Computed values

formula	space group	system	functional	remark	average high-frequency dielectric constant	mean long-wavelength refractive index
cubic perovskite YbCsCl3	-	+2.4% uniaxial strain along [110], other dimensions held	GGA-PBEsol	doubtful	2.875	1.696
NaBC	P63/mmc	-1.5% biaxial strain in the (0001) plane	DFT-LDA	doubtful	8.644	2.940